Calculated properties

| compound | symmetry | system | functional | result | experimental value |
|---|---|---|---|---|---|
| RbPbBiF6 | Cm | - | r2SCAN+U | modulus of rigidity (G) 17 GPa; E 45 GPa | - |
| Ta₄Sr₅O₁₅ | P3̄m1 | (101̄3)-oriented surface | r2SCAN | surface energy γ 1.1 J m⁻² | - |
| AlZnAgTe₃ | Cm | - | HSE06 | calculated bandgap energy 1.6 eV | - |
| calcite-type magnesium carbonate | - | - | r2SCAN+rVV10 | ΔH_f -2.3 eV/atom | formation enthalpy -1096.2 kJ/mol (magnesite, 298 K) |